DFT results

formula	case	functional	remark	result
fluorinated anatase TiO2(101) (5.2 nm⁻² terminal F, 5.2 nm⁻² bridging F) after O→F exchange of 0.9 O nm⁻², 2 F per O	lateral cell area of 1.16 nm²	r2SCAN+rVV10	a rebuilt layer, which a real surface needn't reach	avg. Bader partial charge, added F on 1 Ti -0.57 e; mean length of the F-Ti bonds formed by added F with Ti coordination number 1 1.743 Å
the reaction SiH3CH3* → SiH2CH3* + H* on Si-terminated tetragonal WSi2(112) precovered with 12.9 O per nm²	1.24 nm² cell	r2SCAN+rVV10//rev-vdW-DF2	the same calculation in rev-vdW-DF2 missed its lab check on clean surfaces' barriers; the surface itself rearranges; may include a further rebuilding of the surface; it binds differently on the clean surface	ΔE_a,app (covered − clean), with gas-phase reference states 0.69 eV
t-phase HfO2 (space group P42/nmc) with 6.25 cation% Mg and 6.25 cation% W	0 GPa, Hf28Mg2W2O64 quasirandom supercell, single configuration	r2SCAN+rVV10	the tetragonal cell is distorted, and is tetragonal only on average	effective coordination number of magnesium 5.4; average length of bonds to Mg 2.105 Å; effective coordination number of hafnium 6.4; average length of bonds to Hf 2.123 Å; effective coordination number of tungsten 5.1; average length of bonds to W 1.880 Å
α-cristobalite SiO2(101) with 4.9 single silanols per nm²	band of the Hf-N stretch of N bonded to two C and Hf (mixed with the N-C stretch of CH2 bonded to C and N; the 2nd highest in wavenumber of 3 such; one mode per cell) at the reacting site after the step O-H* + Hf(NEtMe)4 → O-Hf(NEtMe)3* + HNEtMe, 1.6 nm² cell	r2SCAN+rVV10	such values missed their lab check in r2SCAN+rVV10; the product may have lower forms	vibrational frequency in the harmonic approximation 519 1/cm; harmonic freq. (deuterated, H → D) 466 1/cm
SiH3F/HfSi(210) (Si termination, lattice parameters b < c < a)	-	detailed balance with unit sticking on r2SCAN+rVV10//rev-vdW-DF2	the same calculation in rev-vdW-DF2 missed its lab check on binding energies	lg(k_des/s⁻¹) at T = 200 °C 0.9; lg(k_des/s⁻¹) at T = 300 °C 3.6; lg(k_des/s⁻¹) at T = 400 °C 5.5
bare Mo(110)	band of the umbrella of CH3 bonded to three Mo (mixed with the antisymmetric deformation of CH3 bonded to three Mo; one mode per cell) at the reacting site after the step AlMe2(OiPr) → AlMe(OiPr)* + Me*, 1.1 nm² cell	r2SCAN+rVV10	the product may have lower forms	contrib. of named motion to band 79 %
one Sn atom on a substrate-free 1T-TiS2 single layer with an isolated S vacancy in the upper atomic plane of S	-	rev-vdW-DF2 on r2SCAN+rVV10 geometries	not checked against measurements	energy barrier for passing through the monolayer from its lowest-energy site 3.17 eV
(0001) face of beta-Si3N4 bearing 6.0 NH2 and 6.0 NH species per square nanometre	W atom (in Cl3H3N2W; bonded to N and 3 Cl, and to N of the surface) of the adsorbed product of the step N-WCl4* + N2H4 → N-WCl3(NHNH2)* + HCl (earlier: WCl5 binds at N-H and loses Cl as HCl), coverage 0.67 × 10¹⁴ cm⁻²	PBEsol ΔSCF on r2SCAN+rVV10 geometries	not checked against measurements; the product may have lower forms; about the mean of a spin-split line; less sure for a transition metal in a compound	W 4f7/2 XPS peak shift in binding energy, referenced to W with 6 bonded F neighbours in WF6 vapour -8.42 eV